| Compound | Symmetry | System | Method | Remark | Magnetic moment [μB/atom] | lab value |
|---|---|---|---|---|---|---|
| tetragonal Mn2Fe2PdNi3 | P4mm, No. 99 | -0.75% [001] uniaxial strain | PBEsol | - | 1.86 | - |
| CoFe | Cmme | - | PBE | - | 2.15 | CoFe (phase not stated): saturation moment per atom = 2.4 μB (293 K) |
| Rb2VO3 | Cmce | - | r2SCAN | - | 0.00 | - |
| Ba4V3O10 | Fmm2 | - | r2SCAN | - | 0.18 | - |
| RuRhCo8 | P3m1 | +2% uniaxial strain along [11-20], other dimensions held | PBE | - | 1.30 | - |
| FePb2TaO6 | Fm-3m | - | WC | not the ground state | 0.50 | - |
| tetragonal La4NiCo2O10 | I4/mmm, No. 139 | - | r2SCAN | - | 0.12 | - |
| trigonal Cu2Fe2Nb2O9 | P-3c1, No. 165 | - | PBE+U | - | 0.00 | - |
| Be15Hf6Co8 | Fm-3m | - | PBE | - | 0.00 | - |
| rhombohedral PtCrO3 | R-3, No. 148 | - | PBE+U | - | 0.00 | - |
| cubic cobalt | Fm-3m, No. 225 | - | PBEsol | - | 1.62 | saturation moment per atom = 1.7 μB (close-packed cubic) |
| rhombohedral Co3Pd2Ni2 | R3m, No. 160 | - | LDA | - | 1.00 | - |
| Sr3Fe2O5 | Immm | - | HSEsol | - | 0.80 | - |
| tetragonal PdNi6Al | P4/mmm, No. 123 | (001) plane strained biaxially by +1.6% | PBEsol | - | 0.29 | - |
| AuCrTe2 | P-3m1 | - | LAK | - | 0.80 | - |
| rhombohedral Bi2FeAlO6 | R3, No. 146 | biaxially strained by +2.4% in the (11-20) plane, cell otherwise fixed | revTPSS | - | 0.50 | - |